Computed values

Within HSE06 ΔSCF on r²SCAN geometries, a Ga atom (with a share of the trapped electrons; neighbours O at 1.93, 1.99, 2.00 and 2.01 Å; nearest metal Ga at 2.54 Å; 2.54 Å from the defect) at interstitial H (charge -1; as a hydroxyl; nearest metals Ga at 2.4 Å, Ga at 2.5 Å, Ga at 2.7 Å, Ga at 2.7 Å and Ga at 2.8 Å) in amorphous Ga2O3 (remark: not checked against measurements; a learned potential made the glass; metals trap two of the electrons; without the cell's charged background, about 0.2 eV higher per unit of positive charge) is found to have a Ga 2p BE shift vs. mean Ga BE of the defect-free film of -0.54 eV.

Within HSE06 ΔSCF on r²SCAN geometries, a Ga atom (neighbours O at 1.75, 1.79 and 1.82 Å; nearest metal Ga at 2.84 Å; 2.15 Å from the defect) at an O vacancy (charge +2; the missing O was bonded to 2 Ga; nearest metals Ga at 2.2 Å, Ga at 2.7 Å, Ga at 2.9 Å, In at 3.4 Å and In at 3.5 Å) in In-Ga-O in the amorphous phase (In:Ga at. ratio 1:2) (remark: not checked against measurements; a learned potential made the glass; without the cell's charged background, about 0.2 eV higher per unit of positive charge) is found to have a Ga 2p BE shift vs. mean Ga BE of the defect-free film of 1.15 eV.

A Ga atom (neighbours O at 1.82, 1.83, 1.85 and 1.88 Å; nearest metal Zn at 2.76 Å; 3.68 Å from the defect) at interstitial H (charge +1; as a hydroxyl; nearest metals Ga at 2.4 Å, Ga at 2.4 Å, Zn at 2.4 Å, Ga at 2.8 Å and Zn at 3.1 Å) in a-InGaZnO (In:Ga:Zn = 1:4:1) was studied in HSE06 ΔSCF on r²SCAN geometries (remark: not checked against measurements; a learned potential made the glass; without the cell's charged background, about 0.2 eV higher per unit of positive charge), where its Ga 2p BE shift vs. mean Ga BE of the defect-free film equals 0.23 eV.